With PBEsol on rescaled r2SCAN geometries, we obtain for boron trapped by the vanadium vacancy in V2N in P-31m (remark: not checked against measurements; the lowest interstitial has a host atom off its site, which may take a high barrier to reach; in the undisturbed crystal it would dissolve less, bind to vacancies more strongly and perhaps move faster) a log₁₀ c_v for 50% B trapping at 100 °C (c_v in vacancies per host atom) of -7.5, a log₁₀ c_v for 50% B trapping at 400 °C (c_v in vacancies per host atom) of -4.6 and a log₁₀ c_v for 50% B trapping at 800 °C (c_v in vacancies per host atom) of -3.2.